Computed values

NbVAu2 (space group P4/mmm), +1.5% isotropic strain within the (110) plane by DFT-PBEsol -> lowest zone-center optical phonon frequency (negative if imaginary) 78.09 cm-1
TiMoS3Se (space group P3m1), uniaxial [11-20] strain of +2.25%, laterally clamped by rVV10 -> lowest zone-center optical phonon frequency (negative if imaginary) 24.87 cm-1
cubic double perovskite strontium aluminum niobate by r2SCAN+D3(BJ)-ATM -> lowest zone-center optical phonon frequency (negative if imaginary) 41.46 cm-1, direction-averaged optical dielectric constant 4.238, polarization-averaged long-wavelength refractive index 2.059, extraordinary minus ordinary refractive index 0.000
Pt2Cu5Ni (space group I4/mmm), +1% isotropic strain within the (100) plane by DFT-r2SCAN -> lowest zone-center optical phonon frequency (negative if imaginary) 61.55 cm-1
bismuth niobate (space group I41/amd) by PET-OMAD-S (machine-learned potential) -> lowest zone-center optical phonon frequency (negative if imaginary) 42.98 cm-1
Ba2HfS2Se2 (space group I4/mmm), +2.4% isotropic strain within the (001) plane by SG4 -> lowest zone-center optical phonon frequency (negative if imaginary) 42.94 cm-1
selenium (space group C2/m), at a pressure of 3 GPa by r2SCAN+D3(BJ) -> lowest zone-center optical phonon frequency (negative if imaginary) 28.49 cm-1
Ta2TiSi2C5 (space group P3m1) by DFT-HSE06 -> lowest zone-center optical phonon frequency (negative if imaginary) 56.52 cm-1
TaVGa (space group Imma), +1% isotropic strain within the (100) plane by MACE-MPA-0 (machine-learned potential) -> lowest zone-center optical phonon frequency (negative if imaginary) 79.07 cm-1
iron monosilicide (space group P6/mmm) by MACE-MPA-0 (machine-learned potential) -> lowest zone-center optical phonon frequency (negative if imaginary) 82.54 cm-1
RuPSe (space group P21/c), at a pressure of 6 GPa by DFT-r2SCAN -> lowest zone-center optical phonon frequency (negative if imaginary) 140.1 cm-1
ScCd2 (space group P6/mmm) by BEEF-vdW -> lowest zone-center optical phonon frequency (negative if imaginary) 49.90 cm-1